Simulation summary

monoclinic In2AuBi3 intermetallic (#8) by DFT (PBEsol) -> ⟨dNN⟩ (Au site, 5-fold coordination) 2.933 Å